{"compound": "Y4AlP5", "space_group": "I4/m", "method": "PET-OMAD-S (machine-learned potential)", "bulk modulus B [GPa]": 90}
{"compound": "TiIrGa", "space_group": "P63/mmc", "method": "r2SCAN meta-GGA", "bulk modulus B [GPa]": 199}
{"compound": "Rb2K2MgP2", "space_group": "R-3m", "method": "r2SCAN meta-GGA", "bulk modulus B [GPa]": 16}
{"compound": "Mo2Ag2NiAl3", "space_group": "P4mm", "method": "DFT (PBEsol)", "bulk modulus B [GPa]": 160}
{"compound": "In2Tl2Al3Sb7", "space_group": "R3m", "method": "PET-OMat-S (machine-learned potential)", "bulk modulus B [GPa]": 39}
{"compound": "Pd2NiSn", "space_group": "P4/mmm", "method": "HSEsol", "bulk modulus B [GPa]": 188}
{"compound": "Ir4B", "space_group": "R-3m", "method": "PET-OMAD-S (machine-learned potential)", "bulk modulus B [GPa]": 330}
{"compound": "Pd8Cd", "space_group": "I4/mmm", "method": "MACE-MPA-0 (machine-learned potential)", "bulk modulus B [GPa]": 136}
{"compound": "Nb2V3Mo", "space_group": "R-3m", "method": "DFT (PBEsol)", "bulk modulus B [GPa]": 211}
{"compound": "rock-salt radium oxide", "method": "HSEsol", "bulk modulus B [GPa]": 75}
{"compound": "MgSc2HfO6", "space_group": "P-6m2", "method": "SevenNet-l3i5 (machine-learned potential)", "bulk modulus B [GPa]": 163}
{"compound": "Cr2MoCo5", "space_group": "Cmmm", "method": "DFT (PBEsol)", "bulk modulus B [GPa]": 285}